Calculated properties

PET-MAD-S 1.6 (machine-learned potential) run on hexagonal ScPdSi [P63/mmc, no. 194] finished: cell volume per atom = 16.5 Å^3/atom
GGA-PBEsol run on trigonal LaAl2Si2 [P-3m1, no. 164], biaxially strained by +2% in the (0001) plane finished: density of states N(E) averaged over approximately E_F ± 0.2 eV = 0.382 states/eV per atom, strain energy = 6.044 meV per atom, average in-plane stress (tensile positive) = 2.211 GPa